DFT results

| Compound | Symmetry | Case | Theory | Height of Cl above the film's highest atom [Å] | Shortest distance from adsorbed Cl to W [Å] |
|---|---|---|---|---|---|
| WC | P-6m2 | free-standing 1.28 nm thick (0001) film, 9 atomic layers, both faces W-terminated, with 6.8 Cl atoms/nm² adsorbed in an ordered layer on the top face | DFT (r2SCAN) | 1.78 | 2.48 |